Calculations on Ta2Co (I4/mcm, no. 140) (-3% [110] uniaxial strain) with EAM (force field) yield an E_strain of 8.364 meV per atom and a σ (uniaxial, tension positive) of -5.439 GPa.
Calculations on Al6C3N2 (R-3m, no. 166) (+0.5% [1-100] uniaxial strain) with MACE-MPA-0 (machine-learned potential) yield an E_strain of 0.236 meV per atom and a σ (uniaxial, tension positive) of 1.321 GPa.
Calculations on ordered WS1.5Se0.5 (R3m, no. 160) (under biaxial strain of -2.4% in the (0001) plane) with PET-MAD-S 1.6+D3(BJ) (machine-learned potential) yield an E_strain of 20.27 meV per atom and an avg. in-plane stress (+ = tension) of -7.436 GPa.
With PET-OMat-S (machine-learned potential), we obtain for Co5Ni4 (I4/mmm) (+1.5% shear strain between [001] and [110]) an E_strain of 1.037 meV per atom and a shear stress σs of 2.064 GPa.
With EAM (force field), we obtain for W4Ta3Mo9 (Pm-3m) (+0.8% biaxial strain in the (110) plane) an E_strain of 2.781 meV per atom and an avg. in-plane stress (+ = tension) of 3.415 GPa.
Calculations on La4Cu4O4SSe3 (P4mm, no. 99) (uniaxial [110] strain of +1.6%, laterally clamped) with PET-MAD-S 1.6 (machine-learned potential) yield an E_strain of 2.198 meV per atom and a σ (uniaxial, tension positive) of 2.405 GPa.
Calculations on C12H10Cl2ZnN2O4 (P-1, no. 2) (+1.5% [100] uniaxial strain) with r2SCAN+D3(BJ) yield an E_strain of 0.235 meV per atom and a σ (uniaxial, tension positive) of 0.400 GPa.
Calculations on SrIn2SnO6 (R-3, no. 148) ((0001) plane strained biaxially by +1%, remaining dimensions unchanged) with r²SCAN yield an E_strain of 2.772 meV per atom and an avg. in-plane stress (+ = tension) of 3.164 GPa.
With PET-OMat-S (machine-learned potential), we obtain for FeCo2Ga (Fm-3m) (+0.8% biaxial strain in the (001) plane) an E_strain of 0.978 meV per atom and an avg. in-plane stress (+ = tension) of 1.687 GPa.
With PET-MAD-S 1.6 (machine-learned potential), we obtain for Au2InBi (P4/mmm, no. 123) (-1.5% [100] uniaxial strain) an E_strain of 0.405 meV per atom and a σ (uniaxial, tension positive) of -0.276 GPa.
Calculations on TaW2B4 (Immm, no. 71) (applied [100]–[010] shear of +3.38%) with PET-MAD-S 1.6 (machine-learned potential) yield an E_strain of 8.563 meV per atom and a shear stress σs of 8.249 GPa.
With r2SCAN+D3(BJ), we obtain for NbS3-I (P-1) (+1.6% biaxial strain in the (001) plane) an E_strain of 4.811 meV per atom and an avg. in-plane stress (+ = tension) of 2.631 GPa.